First-principles data

formula & space group & case & functional & remark & result \\
\hline
wurtzite GaN & - & pair made of a Cd dopant on a Ga site and a Zn dopant on a Ga site (Cd_Ga–Zn_Ga), total magnetic moment 2 μB for q = 0 and 1 μB for q = -1 & DD-r2SCAN & such values missed their lab check & 1D effective phonon energy ħΩ, charge 0, 0/-1 CCD 28 meV; reorganisation energy λ for q = -1, starting at the q = 0 equilibrium geometry 0.47 eV; mean number of phonons emitted (Huang–Rhys factor) on relaxing in charge state -1 from the charge 0 geometry 11; 1D effective phonon energy ħΩ, charge -1, 0/-1 CCD 36 meV; 0 K emission peak width (FWHM) for capture of a CBM electron by the 0 charge state 0.38 eV \\
α-quartz SiO2 & P3221 & pair made of a N dopant on an O site and an interstitial H atom (N_O–H_i), total magnetic moment 1 μB for q = +1 and 0 μB for q = 0 & DFT (r2SCAN) & such values missed their lab check & 1D effective phonon energy ħΩ, charge +1, +1/0 CCD 44 meV; reorganisation energy λ for q = 0, starting at the q = +1 equilibrium geometry 1.27 eV; mean number of phonons emitted (Huang–Rhys factor) on relaxing in charge state 0 from the charge +1 geometry 20; 1D effective phonon energy ħΩ, charge 0, +1/0 CCD 53 meV; 0 K emission peak width (FWHM) for capture of a CBM electron by the +1 charge state 0.71 eV \\